First-principles data

Pb4TeSSe2 in P4mm, (110) surface, 9.2 Å film; r2SCAN (remark: doubtful: it includes the strain energy of another functional's geometry); surface energy per unit area: 0.23 J m⁻²
BiSbSTe2(010) surface in Pm, 14.7 Å film; PBEsol; surface energy per unit area: 0.38 J m⁻²
hcp Fe in P63/mmc, (0001) surface, 3.8 Å film; LDA (remark: doubtful); surface energy per unit area: 3.38 J m⁻² [experimental value: Fe (phase not stated): mean surface energy = 1.95 J/m² (crystal-vapour)]
Fe3Co2(010) surface in Fmmm, 6.0 Å film; PBEsol (remark: doubtful); surface energy per unit area: 1.95 J m⁻²
Y2OTe2(11-20) surface in P-6m2, 4.0 Å film; r2SCAN (remark: doubtful: it includes the strain energy of another functional's geometry); surface energy per unit area: 0.58 J m⁻²
AlSb in F-43m, (110) surface, 17.6 Å film; PBE; surface energy per unit area: 0.55 J m⁻²
MnFe2 in Fmmm, (001) surface, 12.1 Å film; PET-OMat-S (machine-learned potential); surface energy per unit area: 2.49 J m⁻²
zircon-type LuPO4 in I41/amd, (110) surface, 9.6 Å film; PBEsol; surface energy per unit area: 1.00 J m⁻²